Computed values

Within r²SCAN, the (111) surface of auricupride (Cu3Au) (6.4 Å thick layer) (remark: doubtful: the k-mesh, or the interpolation on it, may be too coarse) is found to have a workfunction of 4.95 eV.
Within rev-vdW-DF2, the (100) surface of TiGaSb (No. 43) (6.6 Å thick layer) is found to have a workfunction of 4.27 eV.
Within GGA-PBEsol, the (100) surface of Ta2CN (No. 44) (7.4 Å thick layer) is found to have a workfunction of 4.41 eV.
Within LDA, the (100) surface of beta-Sn (No. 141) (8.9 Å thick layer) is found to have a workfunction of 4.57 eV. When it is measured, the work function is 4.4 eV ((100) face).
Within GGA-PBE, the (100) surface of VMoGe4 (No. 11) (18.9 Å thick layer) is found to have a workfunction of 4.58 eV.
Within SCAN, the (001) surface of Li (No. 225) (10.8 Å thick layer) is found to have a workfunction of 3.11 eV. As measured, Li (phase not stated) has a work function of 2.9 eV (polycrystal, flagged as not well substantiated, field emission).
The (001) surface of RuPd2NiGe2 (No. 115) (19.2 Å thick layer) was studied in LDA, where its workfunction equals 5.04 eV.
Within optB88-vdW, the (101) surface of theta-Al2Cu (No. 140) (3.7 Å thick layer) is found to have a workfunction of 4.49 eV.
A sheet of HfSnS2SeTe was studied in LAK (remark: doubtful), where its workfunction equals 5.23 eV.
Within GGA-PBE, the (010) surface of VTaO4 (Cmmm) (13.5 Å film) is found to have a workfunction of 4.83 eV.
The (11-20) surface of MnCoSn (No. 194) (6.4 Å thick layer) was studied in GGA-PBEsol, where its workfunction equals 4.58 eV.
Within GGA-PBE, the (001) surface of Cr3S4-type FeTi2S4 (No. 12) (10.5 Å thick layer) is found to have a workfunction of 4.55 eV.
Within GGA-PBEsol, the (11-20) surface of AlB2-type YB2 (8.2 Å thick layer) is found to have a workfunction of 3.08 eV.
Within LDA, a sheet of CuZnAsBr (R3m) (4 layers) (remark: doubtful) is found to have a workfunction of 5.26 eV.
A neutral I vacancy in a sheet of Li4OI2 (28-atom cell) was studied in GGA-PBEsol, where its workfunction equals 2.91 eV.
Within GGA-PBE, the (010) surface of MnRuP2 (Pmc21) (18.3 Å film) is found to have a workfunction of 4.21 eV.
Within GGA-PBE, the (100) surface of TaNiAl2 (No. 119) (5.7 Å thick layer) is found to have a workfunction of 4.30 eV.
A film, in (001) orientation, of TaC (roughly 9 Å in thickness, outermost Ta sites occupied by Hf) was studied in GGA-PBEsol, where its workfunction equals 3.42 eV.
A film, in (100) orientation, of Tl2PbSnTe4 (t_film ≈ 7 Å, surface ∥ parent {0001}_hex) was studied in GGA-PBEsol, where its workfunction equals 4.35 eV.
The (001) surface of C54 TiSi2 (8.6 Å thick layer) was studied in LDA, where its workfunction equals 3.90 eV. Experimentally, TiSi2 (Fddd) has a work function of 4 eV (approximate mid-value of reported values).
The (100) surface of Cu2Sb-type MnAlGe (7.8 Å thick layer) was studied in vdW-DF2, where its workfunction equals 4.51 eV.
The (311) surface of fcc Mg (6.8 Å thick layer) was studied in PBEsol+D3(BJ), where its workfunction equals 3.54 eV. Measurements on Mg (P63/mmc) find a work function of 3.6 eV (value at 0 K).
Within GGA-PBE, the (11-20) surface of Ti2OS2 (No. 187) (6.7 Å thick layer) is found to have a workfunction of 4.03 eV.
A two-dimensional (2D) nanosheet of TiSSe (No. 156) (4L) was studied in PBE+D3(BJ) (remark: doubtful), where its workfunction equals 5.39 eV.
Within GGA-PBEsol, a film, in (0001) orientation, of Cu (~13 Å thick) is found to have a workfunction of 4.82 eV.
A (111) film of Mg3Sc (about 8 Å thick, with Pd for the outermost Mg) was studied in GGA-PBEsol, where its workfunction equals 3.65 eV.
A sheet of TaZrS4 (P2/m) (2 layers) was studied in GGA-PBEsol, where its workfunction equals 5.36 eV.
The (111) surface of Cu3Au-type PdAu3 (7.1 Å thick layer) was studied in vdW-DF2, where its workfunction equals 5.41 eV.
Within PBE+D3(BJ), a two-dimensional (2D) nanosheet of BiGaCS (No. 160) (3L) (remark: doubtful) is found to have a workfunction of 6.13 eV.
Within LDA, the (110) surface of CoCuAl (F-43m) (7.7 Å film) is found to have a workfunction of 4.72 eV.
Within GGA-PBE, the (110) surface of bcc Fe (No. 229) (16.0 Å thick layer) is found to have a workfunction of 4.77 eV. Measurements on it find a work function of 5.05 eV (bcc, single crystal, (110) face).
Within GGA-PBE, the (010) surface of LiAuAsCl (No. 59) (9.5 Å thick layer) (remark: doubtful) is found to have a workfunction of 4.66 eV.